Simulation summary

* a-Ga-Zn-O (cation ratio Ga:Zn = 1:2), Ga atom (bonded to 4 O; 3.46 Å from the defect) at an O vacancy (charge 0; the missing O was bonded to 1 Ga and 2 Zn; nearest metals Ga at 1.5 Å, Zn at 1.5 Å, Zn at 1.9 Å, Ga at 3.0 Å and Zn at 3.3 Å): LAK on r2SCAN geometries (remark: such values missed their lab check; a learned potential made the glass) quadrupole coupling C_Q of ⁷¹Ga -7.2 MHz
* Ru(0001) (clean), band of the rock of CH3 bonded to Si (the lower in wavenumber of 2 such; 3 modes per cell) at the reacting site after the step SiMe3* → SiMe2* + Me* (earlier: SiMe3(NMe2) dissociates at its bond to NMe2), 1.0 nm² supercell: r2SCAN+rVV10 (remark: not checked against measurements; the product may have lower forms) infrared intensity (per cell, field normal to the surface) 10 km/mol
* bare Cu(110), reaction H2 → H* + H* (dissociative adsorption), 1.08 nm² cell: rev-vdW-DF2//r2SCAN+rVV10 (remark: not checked against measurements) adsorption energy before reaction (negative if bound) -0.02 eV, reaction energy (from the separated reactants to the product) -0.31 eV
* Ni$_2$Si [Pnma, no. 62], Br in an interstitial position, most stable configuration, Br chemical potential from HBr (reactant) and H$_2$ (product): r2SCAN+rVV10 on rescaled r2SCAN geometries (remark: not checked against measurements; the whole cell distorts with the interstitial, so it may depend much on the cell's size; the small cell strains the interstitial, raising its energy) solution energy (without zero-point energy) 8.03 eV, solution energy (with zero-point energy from r2SCAN) 8.03 eV
* a-Ga-Zn-O (cation ratio Ga:Zn = 1:1), Ga atom (bonded to 4 O; 3.89 Å from the defect) at interstitial H (charge -1; as H on metal; nearest metals Zn at 1.6 Å, Zn at 1.7 Å, Ga at 3.2 Å, Ga at 3.2 Å and Ga at 3.5 Å): HSE06 on r2SCAN geometries (remark: such values missed their lab check; a learned potential made the glass; usually not the lowest form at this charge; includes a lasting rearrangement of the glass) quadrupole coupling C_Q of ⁷¹Ga 16.3 MHz
* the reaction SiH2Cl2* → SiH2Cl* + Cl* on Co/Si-terminated CoSi(100) precovered with 3.4 CH2CHCH2 per nm², 1.17 nm² cell: RPBE//rev-vdW-DF2 (remark: the saddle has no imaginary mode on a rigid slab; the layer rearranges into a higher form than its reference, and a lower one may exist) energy of the transition state relative to the gas-phase reactant 1.06 eV, energy of the transition state less that on the clean surface, both relative to the gas 1.40 eV
* vacant N site close to the coherent, pseudomorphic Al$_{0.25}$Ga$_{0.75}$N/GaN(0001) interface, 4.2 Å into the GaN from interface 1, the Ga face, (0001), of GaN against Al0.25Ga0.75N, total charge +2, reaction: H in the N vacancy → the vacancy + H on a nearby anion: r2SCAN + harmonic transition-state theory (remark: one path at one site in one model; only H's modes are counted; no tunnelling; not checked against measurements) kinetic isotope effect on the forward rate, hydrogen over deuterium (at 125 °C) 1.1, kinetic isotope effect on the forward rate, hydrogen over deuterium (at 400 °C) 1.3
* restructured amorphous InGaZnO$_4$ surface bearing OH groups following uptake of 6.9 HCl per nm², reaction HCl(g) → HCl(surface, split or whole), surface unit cell of 1.16 nm²: RPBE//r2SCAN+rVV10 (remark: not checked against measurements; a rebuilt layer, which a real surface needn't reach; one patch of a glass that a learned potential made) mean reaction energy (from zero up to this coverage) -0.89 eV, mean reaction energy (from 5.2 per nm² up to this coverage) -0.69 eV
* a single Co adatom at an A step (with a square microfacet) of Zr(0001): RPBE (remark: the program warned about an electronic state; functionals disagree on its spin; the slab's magnetism may be an artefact) energy at the step's foot relative to the terrace -0.656 eV
* a-In-Zn-O (cation ratio In:Zn = 1:5), O atom (neighbours Zn at 1.87 Å (which has 4 O), Zn at 1.89 Å (4 O), In at 2.02 Å (6 O); 2.35 Å from the defect) at an O vacancy holding two H (charge 0; as two H on metals; the missing O was bonded to 2 In and 2 Zn; nearest metals Zn at 2.1 Å, Zn at 2.1 Å, In at 2.2 Å, In at 2.8 Å and Zn at 3.2 Å): r2SCAN ΔSCF (remark: not checked against measurements; a learned potential made the glass) core-level O 1s binding-energy shift (relative to its element's mean in the defect-free film) -0.82 eV
* amorphous Ti48Al12N40, melt-quenched, atoms at rest: PBEsol + Kubo-Greenwood (remark: the same calculation in r2SCAN missed its lab check on glasses; a learned potential made the glass) residual resistivity 230 μΩ cm
* free-standing 4-cation-layer film of hexagonal P-3m1 La$_2$O$_3$ with (10$\bar{1}$0) faces, indexed using lattice parameters 3.9, 3.9 and 6.1 Å, 2×1 simulation cell, 2 H$_2$O per 48 Å² added to each of the two surfaces: HSE06 on r2SCAN+rVV10 geometries (remark: the same calculation in r2SCAN+rVV10 missed its lab check) surface energy (mean of both faces, relative to the crystal and free H2O at 0 K) -0.07 J/m²
* a (001) superlattice of rock-salt MgO and BeO, 2 and 1 cation planes in turn, stress-free, space group Cm, pseudocubic axes a ≤ b: DFT-PBEsol (remark: the same calculation in r2SCAN+rVV10 missed its lab check; the rock-salt cell is probably only metastable; functionals give different forms of the rock-salt cell; functionals disagree on how polar it is) soft-mode frequency along a 235 cm-1, soft-mode frequency along b 235 cm-1, soft-mode frequency along c 331 cm-1, soft-mode share of the ionic permittivity along a 0.10, soft-mode share of the ionic permittivity along b 0.10, soft-mode share of the ionic permittivity along c 0.34
* perovskite-type BaTiO$_3$ in which calcium replaces 2 of the barium atoms and zirconium replaces 2 of the titanium atoms in 8 formula units, stress-free SQS, one configuration, sp. gr. Cm, pseudocubic c ≥ b ≥ a: DFT-PBEsol (remark: not checked against measurements; the cell is polar, so this may be a frozen ferroelectric's response; its symmetry isn't settled; includes local shifts around the defects) ionic polarization from formal charges 33.1 μC/cm²
* unmodified tantalum (110), ordered monolayer of the amine C18H39N (R-NH2 → RNH2*, R = octadecyl), molecular coverage 5.21 nm⁻², 2 per periodic cell: r2SCAN+rVV10 on rev-vdW-DF2 geometries (remark: not checked against measurements) reaction energy per molecule (from the uncoated surface and the gas, negative if favourable) -2.46 eV, work function of the uncoated surface 5.00 eV
* Al2O3 on Ga-terminated GaAs(001), Ga dangling bond (backed by two As and one O) with Mg in place of the Ga (charge 0; at the interface; nearest its centre are Mg at 0.0 Å, O at 2.0 Å and O at 2.0 Å) in a stack: PBEsol on HSE06 geometries (remark: atoms' shifts narrowly missed their lab check; one small model of the interface; includes a wider rearrangement of the stack; atoms move off their sites; the defect has rebonded away from its first site) initial-state O 1s binding-energy shift caused by the defect (one atom 3.8 Å from the defect's centre) 0.46 eV, initial-state O 1s binding-energy shift caused by the defect (one atom 3.9 Å from the defect's centre, the lower in value of 2 sorts there) 0.17 eV, initial-state O 1s binding-energy shift caused by the defect (one atom 3.9 Å from the defect's centre, the higher in value of 2 sorts there) 0.50 eV, initial-state O 1s binding-energy shift caused by the defect (one atom 4.0 Å from the defect's centre) 0.60 eV
* Ba-doped polar orthorhombic Hf$_{0.5}$Zr$_{0.5}$O$_2$ (Pca2₁) with Ba on 3.12% of cation sites and charge-compensating vacancies on 1.56% of O sites, ε = 0% (biaxial), (111) film, Zr$_{16}$Hf$_{15}$BaO$_{63}$ SQS supercell, uniform P reversal along the tetragonal-mediated path: DFT-PBEsol (remark: the same calculation in r2SCAN+rVV10 missed its lab check; real films switch at far lower fields) intrinsic coercive field from the path's steepest slope (forward) 12.0 MV/cm, intrinsic coercive field from the path's steepest slope (backward) 6.1 MV/cm
* non-crystalline Sc$_2$O$_3$, one N2 molecule, at one cell's bottleneck, in a ring of 4 Sc and 4 O atoms, centred 1.6 Å from the nearest atom of the undisturbed glass, closest contact N to O 2.10 Å: transition-state theory on r2SCAN+rVV10 (remark: not checked against measurements; a learned potential made the glass; bonds of the glass change; for the intact gas, which may also react with the glass; a lower path may be missing; uncertain by an order of magnitude or more; a real film may be far more permeable) log10 of the permeability in mol/(m s Pa) (that cell's, dilute gas, 25 °C) -109.1, log10 of the permeability in mol/(m s Pa) (that cell's, dilute gas, 200 °C) -74.7, log10 of the permeability in mol/(m s Pa) (that cell's, dilute gas, 400 °C) -57.2
* polar-oriented Al$_{0.25}$Ga$_{0.75}$N with Si$_3$N$_4$ overlayers, Si atom (bonded to 3 N at 1.70 to 1.77 Å and 1 Se at 2.30 Å; bonded to the added Se; 2.1 Å into the amorphous Si3N4 from the interface at the metal face (0001) of Al0.25Ga0.75N) at an N dangling bond (backed by two Si and one Al) with Se in place of the N (charge +2; 1.4 Å into the amorphous Si3N4 from the interface at the metal face (0001) of Al0.25Ga0.75N) in a stack: HSE06 ΔSCF (remark: atoms' shifts narrowly missed their lab check; one small model of the interface; includes a wider rearrangement of the stack; its carriers may lie in a trap of the stack's own; a bond of the stack has broken; the frozen core made Si's shifts 12% too large in test molecules) core-level Si 2p binding-energy shift (relative to the same atom without the defect) 0.37 eV
* FE PbZr$_{0.5}$Ti$_{0.5}$O$_3$ (tetragonal, P4mm, (001) orientation) contacted on both sides by TiC(001) electrodes shorted together, 16 cation planes thick, ending in (Zr,Ti)O2 below and PbO above, ordered alloy, rock-salt TiC strained to fit the film, abrupt single-domain model, polarized toward the top interface: LDA on r2SCAN+rVV10 geometries (remark: the same calculation in HSE06 missed its lab check; the electrode is strained by up to 7.7%; carriers spilled into the film in r2SCAN+rVV10, so barriers and fields reflect a pinned band edge, not the interface) electron barrier (interface that the polarization points away from) 0.73 eV, electron barrier (interface that the polarization points toward) -0.21 eV, hole barrier (interface that the polarization points away from) 1.62 eV, hole barrier (interface that the polarization points toward) 2.57 eV
* Ga vacancy (V_Ga) near the heterojunction of pseudomorphic In$_{0.5}$Ga$_{0.5}$As with InP(001), 8.1-Å depth into In$_{0.5}$Ga$_{0.5}$As relative to interface 1, bonded to 4 As atoms: hybrid DFT (HSE06) (remark: one site in one model) net spin moment (charge state -2) 1 μB, shortest distance across the vacancy, As-As (charge state -2) 3.51 Å, largest Hirshfeld spin of one atom, on As (charge state -2) 0.26 μB
* amorphous In-Ga oxide (In:Ga = 3:1), O atom (neighbours In at 2.10 Å (which has 4 O), In at 2.17 Å (4 O), In at 2.18 Å (6 O), In at 2.25 Å (7 O); 2.7 Å from the defect) at an O vacancy (charge 0; the missing O was bonded to 4 In; nearest metals In at 1.7 Å, In at 2.2 Å, In at 2.4 Å, In at 2.8 Å and In at 3.3 Å): DFT (r2SCAN) (remark: such values missed their lab check; a learned potential made the glass; it may ionize in a larger cell) quadrupole coupling C_Q of ¹⁷O 1.17 MHz, field-gradient asymmetry η 0.60
* amorphous indium gallium zinc oxide with an atomic ratio of In:Ga:Zn = 3:2:1, O atom (neighbours In at 2.01 Å (which has 5 O), In at 2.11 Å (5 O), In at 2.19 Å (5 O); 2.63 Å from the defect) at an O vacancy (charge +2; the missing O was bonded to 3 In and 1 Ga; nearest metals In at 2.3 Å, In at 2.4 Å, Ga at 2.4 Å, In at 2.5 Å and Ga at 3.7 Å): LAK ΔSCF on r2SCAN geometries (remark: not checked against measurements; a learned potential made the glass; without the cell's charged background, about 0.2 eV higher per unit of positive charge) core-level O 1s binding-energy shift (relative to its element's mean in the defect-free film) 0.28 eV
* initially bare Ge(100), with buckled dimers (p(2×2)), after adsorbing 1.6 I per nm², 1.28 nm² cell: r2SCAN+rVV10 number of broken back bonds in the cell 0
* 4H-SiC with a nitrided SiO$_2$ dielectric on its polar faces, C atom (bonded to 2 H at 1.09 to 1.10 Å and 2 Si at 1.91 to 1.97 Å; bonded to the added H; 1.3 Å into the amorphous SiO2 from the interface at the Si face (0001) of 4H-SiC) at interstitial H (charge -1; 1.5 Å into the amorphous SiO2 from the interface at the Si face (0001) of 4H-SiC) in a stack: hybrid DFT (HSE06) (remark: one small model of the interface; includes a wider rearrangement of the stack; atoms move off their sites) intrinsic-atomic-orbital (IAO) charge of C (ground state) -0.91 e
* HfZrO$_4$ [Pc, no. 7], N in an interstitial position, total magnetic moment 0 μB for q = +3 and 1 μB for q = +2, metastable configuration at q = +2: DD-r2SCAN (remark: the carrier changes its orbital on the way; one vibration describes it poorly; from an extrapolated curve; such barriers missed their lab check, and real ones can be far lower) classical capture barrier from the configuration-coordinate curves (electron capture at charge +3) 0.02 eV
* water attack on cluster-modeled SiO$_2$ (Si(OSiH$_3$)(OH)$_2$-OSiH$_3$) with Si-O bond rupture in aqueous solution, associative route in pure H₂O, 6 explicit waters in addition to the reactants: ωB97M-V/SMD//B3LYP-D4 (remark: this method missed its lab check) Gibbs energy of the reactant complex relative to the separated reactants (25 °C) 11.5 kJ/mol, Gibbs energy of the first intermediate relative to the separated reactants (adduct, 25 °C) 75.9 kJ/mol, Gibbs energy of the second transition state relative to the separated reactants (H transfer, 25 °C) 76.8 kJ/mol, Gibbs energy of the second intermediate relative to the separated reactants (adduct, 25 °C) 70.9 kJ/mol, Gibbs energy of the product complex relative to the separated reactants (25 °C) 25.9 kJ/mol
* an O vacancy near the interface of Al2O3 on In-terminated InAs(001), 0.4 Å into the amorphous Al2O3 from interface 1, the upper cation-terminated (001) face of InAs against Al2O3, total charge 0, reaction: the O vacancy + H2 → 2 H on its cations: hybrid DFT (HSE06) (remark: one path at one site in one model; the H2 is bound to the site; an end point may not be fully relaxed; may include a change elsewhere in the stack; not checked against measurements) reverse barrier 0.98 eV
* monoclinic Hf$_{0.25}$Zr$_{0.75}$O$_2$ (P21/c) alloyed with Ge at 3.12% of the metal sites, relaxed lattice parameters and positions (zero stress), one Zr$_{24}$Hf$_7$GeO$_{64}$ SQS, no configurational averaging: DFT (LDA) (remark: not checked against measurements) energy relative to the polar Pca21 phase -39.0 meV per formula unit
* gas-phase ion-pair dissociation e⁻ + GaCl$_2$(NiPr$_2$) → GaCl(NiPr$_2$)⁺ + Cl⁻ + e⁻: ωB97M-V//ωB97X-D3(BJ) (remark: not checked against measurements) thermochemical threshold energy at 0 K 7.25 eV
* Si-O bond-breaking reaction in wet etching of borosilicate glass (modeled as a Si(OH)$_3$-OB(OH)$_2$ cluster) by aqueous H$_2$PO$_4$⁻, 3 added explicit waters, c(etchant) = 1 mol/L, along the associative path: LC-ωPBE-D3(BJ)/SMD//B3LYP-D4 (remark: this method missed its lab check) Gibbs energy barrier at 25 °C (largest rise from the reactants or any minimum reached first) 49.4 kJ/mol, log10 of the Eyring rate per bond in s⁻¹ (25 °C, 1 mol/L of etchant) 4.1
* RuSi [Pm$\bar{3}$m, no. 221], Co substitutional on Si: DFT (r2SCAN) (remark: a structure wasn't relaxed in its final electronic state) Bader charge of Co 0.38 e, magnetic moment of Co 1.95 μB, relaxation volume -1.0 Å³, shortest Co-Ru distance 2.57 Å, shortest Co-Si distance 2.86 Å